[HSE] thortveitite (Sc2Si2O7) (C2/m), Nb substituting for Sc, 1 in 6 (remark: doubtful: it includes the strain energy of another functional's geometry): substitutional energy = 4.67 eV
[HSE] Sc3Ir2Ni (P-3m1), Co substituting for Ir (site 2 of 3), 1 in 12: substitutional energy = 2.03 eV
[PET-OMat-S (machine-learned potential)] cubic IrNi7 (Fm-3m, No. 225), substitutional In on the Ir site, 1 in 4: substitutional energy = 0.00 eV
[PET-MAD-S 1.6 (machine-learned potential)] tetragonal MgAg2GeS4 (I-4, No. 82), substitutional Pb on the Ge site, 1 in 5: substitutional energy = 1.12 eV
[HSE] rhombohedral Al6C3N2 (R-3m, No. 166), substitutional S on the C site (6-fold site), 1 in 12: substitutional energy = 1.87 eV
[r2SCAN+D3(BJ)-ATM] orthorhombic TiSi3C4 (Amm2, No. 38), substitutional Nb on the Ti site, 1 in 6: substitutional energy = 1.79 eV
[DFT-LDA] MgPb3Sn2S6 (P3m1), Ag substituting for Pb (site 1 of 3), 1 in 9 (remark: doubtful: it includes the strain energy of another functional's geometry): substitutional energy = 1.28 eV
[PET-OMAD-S (machine-learned potential)] orthorhombic La2Pt4PdGa3 (C222, No. 21), substitutional Ge on the Ga site (8-fold site), 1 in 9 (remark: doubtful: the cells may differ in a second way, such as a distortion that only some of them made, so their differences needn't come from the stated change): substitutional energy = -0.01 eV
[rVV10] rhombohedral InSe, substitutional Au on the In site (site 2 of 2), 1 in 14: substitutional energy = 1.66 eV
[PET-OMat-S (machine-learned potential)] chalcopyrite MgGeP2, substitutional Si on the Mg site, 1 in 8: substitutional energy = 1.95 eV
[r2SCAN+SOC] TiRh4Zn2Ge (P4/mmm), Si substituting for Ge, 1 in 4 (remark: doubtful: it includes the strain energy of another functional's geometry): substitutional energy = -0.70 eV
[r²SCAN] rhombohedral ScIn3S6 (R3, No. 146), substitutional As on the S site (site 2 of 2), 1 in 18: substitutional energy = 2.43 eV